Calculated properties

BeGeN2 (space group P4_12_12), (100) slab
functional: r²SCAN
surface energy γ: 1.49 J m⁻²

MgHf3S6 (space group C2/m), (001) slab
functional: r2SCAN+rVV10
surface energy γ: 0.60 J m⁻²

scheelite-type NaSmW2O8 (space group I-4), (100) slab
functional: r2SCAN+rVV10
surface energy γ: 1.20 J m⁻²

PbGeO4 (space group I4_1/a), (100) slab
functional: r²SCAN
remark: may be polar
surface energy γ: 0.93 J m⁻²

SrHfS3 (space group R-3), (01-12) slab
functional: r²SCAN
surface energy γ: 0.45 J m⁻²

ZnWN2 (space group R3m), (10-17) surface
functional: r²SCAN
surface energy γ: 2.09 J m⁻²

InPb2Bi (space group P-6m2), (11-23) slab
functional: r2SCAN+rVV10
surface energy γ: 0.39 J m⁻²

Ba2BiNbO6 (space group R-3), (10-11) slab
functional: r²SCAN
surface energy γ: 0.65 J m⁻²

RhPt (space group R-3m), (10-11) slab
functional: r²SCAN
surface energy γ: 2.30 J m⁻²

CaY2Au6 (space group I4/mmm), (114) slab
functional: r²SCAN
surface energy γ: 0.98 J m⁻²

La6Ni6P16S (space group Cm), (021) slab, no spin
functional: r²SCAN
surface energy γ: 1.07 J m⁻²

Co3Ge4Si3 (space group Im-3m), (321) slab, no spin
functional: r²SCAN
surface energy γ: 1.11 J m⁻²

BaAgSb (space group P6_3/mmc), (10-12) slab
functional: r²SCAN
surface energy γ: 0.61 J m⁻²

CaTiPd2Bi2 (space group I-42d), (211) slab
functional: r²SCAN
remark: may be polar
surface energy γ: 1.04 J m⁻²

BaNi2P8 (space group Imm2), (011) slab, no spin
functional: r²SCAN
surface energy γ: 0.28 J m⁻²

Ba2Ru3O9 (space group I23), (111) slab
functional: r²SCAN
surface energy γ: 1.00 J m⁻²